Formula & Symmetry & Case & Theory & Remark & Result & experiment \\
\hline
In2K3Br5 & I4/mmm & - & HSE & - & calculated widest gap near the Fermi level 2.437 eV; calculated gap between filled and empty levels 2.437 eV & - \\
ScNa2KI6 & R3 & neutral vacant sodium site (Vac(Na)) (site 1 of 2), supercell of 30 atoms & N12 & - & calculated widest gap near the Fermi level 2.227 eV; calculated gap between filled and empty levels 0.000 eV & - \\
ScAsSe & Pnma & iodine dopant on a selenium site (I(Se)), 1 of 8 replaced & HSE & - & calculated widest gap near the Fermi level 0.297 eV; calculated gap between filled and empty levels 0.000 eV & - \\
CuPN2 & I-42d & Ni substituting for P, 1 in 8 & HSE12 & doubtful: the moment doesn't fit the electron count, so bands are partly filled on this k-mesh & calculated widest gap near the Fermi level 1.392 eV; calculated gap between filled and empty levels 0.000 eV; net spin moment of the cell 2.5 μB; largest spin moment on one atom 1.748 μB & - \\
Li2MgTiO4 & I-4m2 & neutral O vacancy (6-fold site), 40-atom cell & HSE & - & calculated widest gap near the Fermi level 2.543 eV; calculated gap between filled and empty levels 0.000 eV; net spin moment of the cell 2 μB; largest spin moment on one atom 0.268 μB & - \\
B4N3P & Amm2 & - & HSE & - & calculated widest gap near the Fermi level 1.381 eV; calculated gap between filled and empty levels 1.381 eV & - \\
GaZn2AgSe4 & Pm & - & HSEsol & - & calculated widest gap near the Fermi level 0.501 eV; calculated gap between filled and empty levels 0.501 eV & - \\
rhombohedral perovskite AlBiO3 & - & gallium dopant on a bismuth site (Ga(Bi)), 1 of 8 replaced & DD-RSH-CAM & - & calculated widest gap near the Fermi level 4.598 eV; calculated gap between filled and empty levels 4.598 eV & - \\
SnS2 (tin(IV) sulfide) & Fd-3m & iodine dopant on a sulfur site (I(S)), 1 of 32 replaced & HSE & - & calculated widest gap near the Fermi level 1.951 eV; calculated gap between filled and empty levels 0.000 eV & undoped SnS2 (P-3m1): band gap 2.28 eV (single crystal, 300 K, indirect, XPS and IPES) \\
alpha-germanium monotelluride & R3m & bismuth dopant on a germanium site (Bi(Ge)), 1 of 27 replaced & GAM & - & calculated widest gap near the Fermi level 0.552 eV; calculated gap between filled and empty levels 0.000 eV & undoped GeTe (R3m): optical gap 0.8 eV (crystalline, approximate absorption edge, probably Burstein-shifted above the true gap) \\
ordered Cd0.8Zn0.2Te & Cm & neutral vacant cadmium site (Vac(Cd)) (site 4 of 4), supercell of 30 atoms & HSE & - & calculated widest gap near the Fermi level 1.599 eV; calculated gap between filled and empty levels 0.000 eV & Cd0.8Zn0.2Te (alloy, F-43m): optical gap 1.57 eV (300 K, transmission cut-on energy, optical transmission) \\
AlIn6P5Sb2 & P1 & arsenic dopant on an antimony site (As(Sb)) (site 1 of 2), 1 of 4 replaced & HSE & - & calculated widest gap near the Fermi level 0.888 eV; calculated gap between filled and empty levels 0.888 eV & - \\
InZnMoF6 & P312 & neutral indium interstitial (In(i)), supercell of 27 atoms & RS-DDH & - & calculated widest gap near the Fermi level 2.665 eV; largest spin moment on one atom 1.995 μB & - \\
CuK4RbSb2 & R-3m & - & DFT-LDA & - & calculated widest gap near the Fermi level 0.672 eV; calculated gap between filled and empty levels 0.672 eV & - \\
ScAgH4Cr2O10 & P-1 & vanadium dopant on a chromium site, 1 of 6 replaced & HSE & doubtful: the cell isn't fully relaxed & calculated widest gap near the Fermi level 1.615 eV; calculated gap between filled and empty levels 1.515 eV; net spin moment of the cell 1 μB; largest spin moment on one atom 0.527 μB & - \\
Se2S & C2 & Te substituting for S, 1 in 18 & DSH & - & calculated widest gap near the Fermi level 2.265 eV; calculated gap between filled and empty levels 2.265 eV & - \\
ordered Ga0.5Al0.5P0.75Sb0.25 & C2 & neutral antisite antimony on the aluminum sublattice (Sb(Al)), supercell of 32 atoms & HSE & doubtful & calculated widest gap near the Fermi level 0.517 eV & - \\
CrLiCs2I6 & P-3m1 & - & r²SCAN & - & calculated widest gap near the Fermi level 1.301 eV; calculated gap between filled and empty levels 1.301 eV & - \\
SeS2 (selenium disulfide) & P1 & iodine dopant on a sulfur site (I(S)) (site 1 of 4), 6.25% I substitution & rVV10 & doubtful & calculated widest gap near the Fermi level 0.490 eV & - \\
ordered Ba0.25Sr0.75O & Pm-3m & arsenic dopant on an oxygen site (As(O)) (next to 6 Sr), 1 of 16 replaced & GGA-PBEsol & - & calculated widest gap near the Fermi level 1.982 eV; calculated gap between filled and empty levels 0.000 eV & - \\
C3Se2Cl4 & P21/m & neutral antisite chlorine on the selenium sublattice (Cl(Se)), supercell of 36 atoms & DD-RSH-CAM & doubtful & calculated widest gap near the Fermi level 1.958 eV & - \\
MnHgO3 & R-3 & neutral antisite mercury on the manganese sublattice (Hg(Mn)), supercell of 40 atoms & r²SCAN & - & calculated widest gap near the Fermi level 0.835 eV; calculated gap between filled and empty levels 0.220 eV & - \\
ordered CdSe0.5Te0.5 & P3m1 & iodine dopant on a tellurium site (I(Te)), 1 of 9 replaced & HSE & - & calculated widest gap near the Fermi level 1.035 eV; calculated gap between filled and empty levels 0.000 eV & - \\
CuSbS2 (copper antimony disulfide) & P-1 & neutral vacant sulfur site (Vac(S)) (4-fold site), supercell of 32 atoms & r²SCAN+D3(BJ)-ATM & - & calculated widest gap near the Fermi level 0.802 eV; calculated gap between filled and empty levels 0.802 eV & undoped CuSbS2 (Pnma): band gap 1.5 eV \\